Simulation summary

Mn₅NiS₈ in I4̄m2, substitutional iron impurity at the manganese site (FeMn) (4-fold site), substitution level 1/10 by DFT-HSE06 (remark: doubtful: it includes the strain energy of another functional's geometry) => substitution energy 0.0 eV
RuPdGa2 in Fm-3m, Co substituting for Ru, 1 in 8 by r2SCAN+rVV10 => substitution energy 0.6 eV
NiAs-type SnCu, substitutional gold impurity at the copper site (AuCu), substitution level 1/16 by MACE-MPA-0 (machine-learned potential) => substitution energy -0.3 eV
LiBaP in P6̄m2, substitutional lanthanum impurity at the barium site (LaBa), substitution level 1/8 by r2SCAN+rVV10 => substitution energy 0.2 eV
Ti₂GaC MAX phase, substitutional tungsten impurity at the titanium site (WTi), substitution level 1/16 by r2SCAN+SOC => substitution energy 1.0 eV
ScHf2NbO8 in C2, N substituting for O (4-fold site), 1 in 16 by DFT-HSE06 => substitution energy 5.5 eV
MgLa₃AlS₇ in P6₃, substitutional phosphorus impurity at the sulfur site (PS) (site 3 of 3), substitution level 1/14 by DFT-PBEsol => substitution energy 2.9 eV
LaNi₂Al₃ in P6/mmm, substitutional yttrium impurity at the lanthanum site (YLa), substitution level 1/9 by DFT-PBEsol => substitution energy -0.3 eV
KHBr₂ in I4/mcm, substitutional sulfur impurity at the bromine site (SBr), substitution level 1/16 by WC => substitution energy 2.5 eV
BaAu₈Zn₄ in C2/m, substitutional platinum impurity at the gold site (PtAu) (14-fold site), substitution level 1/16 by DFT-PBEsol => substitution energy -0.2 eV
BiSbSe₂Te in P1̄, substitutional iodine impurity at the selenium site (ISe) (next to 2 Bi and 1 Sb), substitution level 1/12 by DFT (LDA) (remark: doubtful: it includes the strain energy of another functional's geometry) => substitution energy 0.0 eV
Ba₂LaRuO₆ in R3̄, substitutional arsenic impurity at the oxygen site (AsO), substitution level 1/18 by DFT-PBEsol (remark: not the ground state) => substitution energy 4.8 eV